{"formula": "indium zinc oxide (amorphous, 2 In per 1 Zn)", "case": "O atom (neighbours Zn at 1.94 Å (which has 4 O), Zn at 1.98 Å (4 O), In at 2.04 Å (5 O); 3.44 Å from the defect) at interstitial H (charge -1; as H on metal; nearest metals Zn at 1.7 Å, In at 1.9 Å, Zn at 2.8 Å, Zn at 3.0 Å and Zn at 3.4 Å)", "xc": "HSE06 ΔSCF on r²SCAN geometries", "remark": "not checked against measurements; a learned potential made the glass; usually not the lowest form at this charge; includes a lasting rearrangement of the glass; without the cell's charged background, about 0.2 eV higher per unit of positive charge", "ΔE_B(O 1s) with respect to the pristine-film O average [eV]": -0.11}
{"formula": "amorphous Ga2O3", "case": "O atom (neighbours Ga at 1.83 Å (which has 4 O), Ga at 1.89 Å (5 O), Ga at 2.14 Å (5 O); 1.59 Å from the defect) at an O vacancy (charge +2; the missing O was bonded to 3 Ga; nearest metals Ga at 1.4 Å, Ga at 2.0 Å, Ga at 2.3 Å, Ga at 2.7 Å and Ga at 3.3 Å)", "xc": "r²SCAN ΔSCF", "remark": "not checked against measurements; a learned potential made the glass; without the cell's charged background, about 0.2 eV higher per unit of positive charge", "ΔE_B(O 1s) with respect to the pristine-film O average [eV]": -0.68}
{"formula": "hexagonal La2O3", "case": "Bi_La, charge -2, atom: O with 1 Bi at 2.48 Å and 5 La at 2.54 to 2.77 Å, 2.5 Å from the defect", "xc": "PBEsol ΔSCF on r²SCAN geometries", "remark": "such values missed their lab check; metastable, as the same atoms form a lower defect", "ΔE_B(O 1s) relative to the same site in the perfect lattice [eV]": 0.08, "O 1s binding energy minus its site-averaged value in the defect-free lattice [eV]": -0.18}
{"formula": "bare (010) surface of NiSi (space group Pnma, b < a and b < c)", "case": "O atom (bonded to C and Ti, and to Si of the surface; one of 3 alike) of intact adsorbed Ti(OMe)4, θ = 0.89 nm⁻²", "xc": "PBEsol ΔSCF on r²SCAN+rVV10 geometries", "remark": "not checked against measurements; the thin slab distorts; the surface is metastable, as it has a lower form; partly dissociated, with a bond stretched by over 18%", "core-level O 1s binding-energy shift (relative to O bonded to C and Ti in gaseous Ti(OMe)4, after adding the adsorbate-free surface's work function) [eV]": 0.59}
{"formula": "HfO2/SiO2 on Si(001)", "case": "O atom (bonded to 2 Si at 1.65 to 1.66 Å with an angle of 145°; 1.7 Å from the defect's centre; 0.1 Å into the Si from the Si/SiO2 interface at the channel's upper face) at a Si dangling bond (backed by two Si and one O) (charge 0; spin moment 1 μB; 0.6 Å into the Si from the Si/SiO2 interface at the channel's upper face) in a stack", "xc": "PBEsol ΔSCF on HSE06 geometries", "remark": "atoms' shifts narrowly missed their lab check; one small model of the interface; the mean of any spin-split line; includes this model's interface dipole", "O 1s core-level shift relative to the mean binding energy inside the defect-free amorphous SiO2 on the channel's upper face [eV]": -1.11}
{"formula": "SiO2 on polar-face GaN", "case": "O atom (bonded to 1 Si at 1.59 Å and 1 Ga at 1.78 Å with an angle of 123°; 2.8 Å from the defect's centre; 1.5 Å into the amorphous SiO2 from the interface at the N face (000-1) of GaN) at an N dangling bond (backed by three Ga) with S in place of the N (charge 0; 0.4 Å into the GaN from the interface at the N face (000-1) of GaN) in a stack", "xc": "PBEsol ΔSCF on HSE06 geometries", "remark": "atoms' shifts narrowly missed their lab check; one small model of the interface", "E_B(O 1s, with defect) − E_B(O 1s, same atom without defect) [eV]": -0.33, "contribution of initial-state effects to the oxygen 1s XPS shift compared with the same atom without the defect [eV]": -0.34, "screening part of the defect-induced O 1s core-level shift (same atom, with vs. without the defect) [eV]": 0.01}
{"formula": "α-cristobalite SiO2(101) with 4.9 Si-H groups per nm²", "case": "O atom (in HO2; bonded to O, and to Si of the surface) of reacted O2 (turned into HO2 (with H from the slab, on Si)), θ = 0.61 nm⁻²", "xc": "HSE06 ΔSCF on r²SCAN+rVV10 geometries", "remark": "not checked against measurements; other products may be lower; less sure, as electrons probably drifted into a level that the hole pulls down", "O 1s core-level shift with respect to O bound to 2 H atoms in gaseous H2O [eV]": -0.84}
{"formula": "HfO2 on Ge(001)", "case": "O atom (bonded to 3 Hf at 2.05 to 2.20 Å; 3.4 Å from the defect's centre; 1.9 Å into the amorphous HfO2 from the interface) at a Ge dangling bond (backed by three Ge) (charge -1; 0.2 Å into the Ge from the interface) in a stack", "xc": "r²SCAN ΔSCF on HSE06 geometries", "remark": "atoms' shifts narrowly missed their lab check; one small model of the interface; includes a wider rearrangement of the stack", "core-level shift (CLS) of O 1s from its mean binding energy inside the pristine (defect-free) amorphous HfO2 [eV]": -0.79}
{"formula": "amorphous In-Ga-Zn oxide (In:Ga:Zn = 3:1:2)", "case": "hydroxyl's O at interstitial H (charge +1)", "xc": "LAK ΔSCF on r²SCAN geometries", "remark": "a learned potential made the glass; without the cell's charged background, about 0.2 eV higher per unit of positive charge; some sites aren't minima in HSE06; some sites include a lasting rearrangement of the glass", "O 1s core-level shift (CLS) averaged over 29 sites and referenced to the mean O binding energy in the defect-free film [eV]": 1.61, "O 1s chemical shift with respect to the average O 1s binding energy in the defect-free film, lowest of 29 sites [eV]": 0.85, "highest O 1s core-level shift among 29 sites, relative to the mean O 1s binding energy of the defect-free film [eV]": 2.21, "mean O 1s binding-energy shift of the 9 sites coordinated by 2 In and 1 Zn, referenced to the mean for O in the defect-free film [eV]": 1.66, "avg. ΔBE(O 1s) (6 sites bonded to 3 In, vs. mean O BE of the defect-free film) [eV]": 1.69}
{"formula": "all-amorphous Al2O3-on-SiO2 stack", "case": "O atom (bonded to 1 H at 0.97 Å, 1 Si at 1.68 Å and 1 Al at 2.01 Å; bonded to the added H; 0.5 Å into the amorphous SiO2 from the interface) at an O vacancy with added 2 H (charge +4; 1.4 Å into the amorphous Al2O3 from the interface) in a stack", "xc": "PBEsol ΔSCF on HSE06 geometries", "remark": "atoms' shifts narrowly missed their lab check; one small model of the interface; includes a wider rearrangement of the stack; an unsure alignment; the passivant doesn't stay bonded at the defect", "E_B(O 1s, with defect) − E_B(O 1s, same atom without defect) [eV]": 3.60, "contribution of initial-state effects to the oxygen 1s XPS shift compared with the same atom without the defect [eV]": 3.16, "screening part of the defect-induced O 1s core-level shift (same atom, with vs. without the defect) [eV]": 0.44}
{"formula": "indium zinc oxide (amorphous, 1 In per 2 Zn)", "case": "O atom (of a hydroxyl; neighbours Zn at 2.05 Å (which has 5 O), In at 2.17 Å (6 O), Zn at 2.38 Å (5 O); H at 0.966 Å; 0.97 Å from the defect) at interstitial H (charge -1; as a hydroxyl; nearest metals Zn at 2.5 Å, In at 2.8 Å, Zn at 2.9 Å, Zn at 3.1 Å and In at 3.1 Å)", "xc": "HSE06 ΔSCF on r²SCAN geometries", "remark": "a learned potential made the glass; it may ionize in a larger cell; metals trap two of the electrons, and in HSE06 such forms are almost never as stable as charge +1; without the cell's charged background, about 0.2 eV higher per unit of positive charge", "ΔE_B(O 1s) with respect to the pristine-film O average [eV]": 1.25}
{"formula": "baddeleyite (ZrO2)", "case": "Ga_Zr-F_i complex, charge -2, on the O site with 3 Zr at 2.05 to 2.16 Å, atom: O with 1 Ga at 1.91 Å, 2 Zr at 2.07 to 2.08 Å and 1 F at 2.38 Å, 1.9 Å from the defect", "xc": "r²SCAN ΔSCF", "remark": "such values missed their lab check", "ΔE_B(O 1s) relative to the same site in the perfect lattice [eV]": -0.35, "O 1s binding energy minus its site-averaged value in the defect-free lattice [eV]": -0.57, "initial-state component of the oxygen 1s XPS chemical shift, referenced to the same crystallographic site in the defect-free host [eV]": -0.42, "final-state relaxation contribution to the O 1s BE shift from the perfect-lattice value at the same site [eV]": 0.07}